[hybrid DFT (HSE06)] Ba2Si [Pnma], N on Si's site (remark: further charges may be stable): ε(0/1+) − Ev = 0.30 eV, Ec − ε(0/1+) = 0.00 eV
[hybrid DFT (HSE06)] diamond cubic silicon, substitutional Au (AuSi) (remark: another spin is within 0.1 eV): μ_spin(q = +1) = 2 Bohr magnetons, μ_spin(q = 0) = 3 Bohr magnetons, μ_spin(q = -1) = 0 Bohr magnetons
[r2SCAN with HSE06 band edges] MgZrN₂ [I4₁/amd], N vacancy (VN) (remark: further charges may be stable): number of unpaired electrons per defect of charge +3 = 0.00, number of unpaired electrons per defect of charge +2 = 1, number of unpaired electrons per defect of charge +1 = 0.00
[r2SCAN+rVV10] Mg₃ZnTe₄ [P-43m]: E_form = -0.89 eV atom⁻¹